Q: What does PBEsol give for a neutral Ti vacancy defect (VTi) (next to 4 Ge and 6 Si) in orthorhombic Ti3TaGe2Si6 [C222, No. 21] (48-atom cell, from the pure elements)?
A: The formation energy is 3.62 eV.

Q: What does OFR2 give for a neutral Pb vacancy defect (VPb) (site 3 of 3) in orthorhombic Pb6SnS7 [Immm, No. 71] (28-atom cell, from the pure elements) (remark: doubtful: it includes the strain energy of another functional's geometry)?
A: The formation energy is 1.87 eV.

Task: estimate the N12 result for a neutral Ba vacancy defect (VBa) (9-fold site) in tetragonal Ba3InSe4Cl [I4/mcm, No. 140] (36-atom cell, from the pure elements) (remark: doubtful: it includes the strain energy of another functional's geometry).
Answer: formation energy 5.74 eV

Q: What does r2SCAN give for a neutral interstitial Xe atom (Xe(i)) in trigonal NiAu2Sb6 [P-31m, No. 162] (27-atom cell, from the pure elements)?
A: The formation energy is 3.67 eV.

Q: What does HSE06 give for a neutral Ti-on-Ge antisite defect (TiGe) in cubic TiPdGe [F-43m, No. 216] (24-atom cell, from the pure elements) (remark: doubtful: it includes the strain energy of another functional's geometry)?
A: The formation energy is 3.01 eV.

Task: estimate the HSE06 result for a neutral native O interstitial (O(i)) in rhombohedral Mn3WO6 [R-3, No. 148] (40-atom cell, from the pure elements) (remark: not the ground state).
Answer: formation energy 0.18 eV

Q: What does MACE-MPA-0 (machine-learned potential) give for a neutral O interstitial in Sc2BiO [P4/nmm] (32-atom cell, from the pure elements)?
A: The formation energy is -2.91 eV.

Task: estimate the SevenNet-0 (machine-learned potential) result for a neutral Co-on-Ge antisite defect (CoGe) in orthorhombic Zr3Co4Ge2Si2 [Immm, No. 71] (33-atom cell, from the pure elements).
Answer: formation energy 1.29 eV

Task: estimate the r2SCAN result for a neutral Ge vacancy defect (VGe) (site 1 of 2) in orthorhombic RbKZnGe [Amm2, No. 38] (32-atom cell, from the pure elements).
Answer: formation energy 2.24 eV

Task: estimate the HSE06 result for a neutral Ge vacancy defect (VGe) in orthorhombic Ti3Pt3GeSi2 [Imm2, No. 44] (36-atom cell, from the pure elements) (remark: doubtful: it includes the strain energy of another functional's geometry).
Answer: formation energy 4.53 eV

Q: What does vdW-DF2 give for a neutral Ge vacancy defect (VGe) (site 3 of 3) in orthorhombic SrGe2 (strontium digermanide) [Pnma, No. 62] (24-atom cell, Ge-rich) (remark: doubtful: it includes the strain energy of another functional's geometry)?
A: The formation energy is 0.66 eV.

Q: What does PBEsol give for a neutral Al vacancy defect (Va(Al)) (site 2 of 2) in orthorhombic VAl4O7 [Cmcm, No. 63] (48-atom cell, from the pure elements)?
A: The formation energy is 2.84 eV.